DFT results

RbSc$_{2}$Cl$_{7}$ (space group Cmmm) ((001) plane strained biaxially by -3%) was studied in r2SCAN meta-GGA, where its a-axis lattice constant equals 7.832 Å, its cell length b equals 12.73 Å, its unit cell dimension c equals 5.040 Å, its mass density equals 2.799 g cm⁻³, its ⟨d$_{NN}$⟩ equals 2.622 Å and its shortest Rb–neighbor distance in the first coordination shell equals 3.411 Å.
HfMo$_{2}$N (space group P4/nmm) was studied in r2SCAN meta-GGA, where its mass density equals 11.59 g cm⁻³, its ⟨d$_{NN}$⟩ equals 2.342 Å, its a-axis lattice constant equals 3.164 Å, its unit cell dimension c equals 11.00 Å and its mean distance between the Mo site and its first-shell neighbors equals 2.670 Å.